Crystal, Symmetry, Case, Functional, "Distance from C to its nearest atom (at the core, charge 0) [Å]", "Löwdin charge of C (at the core, charge 0) [e]", "Hirshfeld moment of C (at the core, charge 0) [μB]", Distance of its best site from the core's centre (charge 0) [Å], Excess Voronoi volume of its best site in the clean core (charge 0) [%]
Ge (germanium), No. 227, "carbon interstitial at the 90° Shockley partial, Burgers vector 1/6⟨112⟩, line along ⟨110⟩, glide plane (111), core structure: glide set, with the double-period reconstruction, one defect per 16.1 Å of line", r2SCAN meta-GGA, 1.94, -0.61, 0.51, 1.2, 2.2